* gaseous OsO3⁻, doublet, anion of: osmium trioxide: ωB97X-D3(BJ) ZPE correction 0.213 eV
* gaseous B2H6⁻, doublet, rearranged, anion of: diborane: ωB97X-D3(BJ) (remark: the ion is at best metastable) ZPE correction 1.477 eV, minimum harmonic frequency ω<sub>min</sub> 222 cm^-1, largest harmonic wavenumber 2494 cm^-1